{"compound": "ordered Zr0.5Hf0.5O2", "space_group": "I-4m2, tetragonal", "system": "(100) face, d_slab = 4.0 Å", "method": "HSE06@PBE", "VBM depth below vacuum [eV]": 8.6}